- Co (space group P63/mmc), step along [0001] on the (10-10) surface, unreconstructed, terrace ending in a close pair of planes, one layer high, from the vicinal (3-1-20) surface with terraces 6.1 Å wide, lowest-energy edge termination in PBEsol, whose least coordinated atom is Co with 7 neighbours: RPBE on rescaled PBEsol geometries (remark: such dipoles came out smaller than the few measured ones) step dipole moment per period (positive if it lowers the work function) 0.164 D
- WSi₂, step edge parallel to [33̄1] between (110) terraces, C11b structure, unreconstructed, one layer high, from the vicinal (5 4 3̄) surface with terraces 10.2 Å wide: LDA on rescaled PBEsol geometries (remark: rough, as it depends on the slab's thickness; such dipoles came out smaller than the few measured ones) step dipole moment per period (positive if it lowers the work function) 0.023 D
- cubic TiN (space group Fm3̄m), type-B close-packed step edge with a triangular microfacet on the Ti-terminated (111) face, step one layer high on the unreconstructed (553) vicinal surface (terrace width 11.2 Å), edge termination lowest in PBEsol energy at midway μ, least-coordinated atom Ti, 3-fold, N-rich by 0.67 atoms per period relative to bulk and terrace stoichiometry: LDA on rescaled PBEsol geometries (remark: such dipoles came out smaller than the few measured ones) step dipole moment per period (positive if it lowers the work function) 0.377 D
- cubic Ni (space group Fm3̄m), [112̄]-oriented open step edge on the (111) face, non-reconstructed (354) vicinal slab, 1 ML step height, 9.8 Å terrace width: DFT (PBEsol) (remark: such dipoles came out smaller than the few measured ones) step dipole moment per period (positive if it lowers the work function) 0.319 D